Formula & Space group & Functional & Result \\
\hline
Cu$_{2}$ZrTeS$_{2}$ & C2/m, No. 12 & r2SCAN meta-GGA & minimum copper–sulfur bond distance d$_{min}$ 2.18 Å; minimum zirconium–sulfur bond distance d$_{min}$ 2.43 Å; minimum copper–tellurium bond distance d$_{min}$ 2.62 Å \\
AgMg$_{5}$O$_{6}$ & C2/m, No. 12 & r2SCAN meta-GGA & minimum magnesium–oxygen bond distance d$_{min}$ 2.01 Å; minimum silver–oxygen bond distance d$_{min}$ 2.19 Å \\
LaZnIn$_{3}$ & I4mm, No. 107 & r2SCAN meta-GGA & minimum zinc–indium bond distance d$_{min}$ 2.55 Å; minimum lanthanum–indium bond distance d$_{min}$ 3.50 Å \\
RbGa3 & I-4m2 & r2SCAN meta-GGA & first-neighbor distance r(Ga–Ga) 2.43 Å; minimum rubidium–gallium bond distance d$_{min}$ 3.59 Å; first-neighbor distance r(Rb–Rb) 3.65 Å \\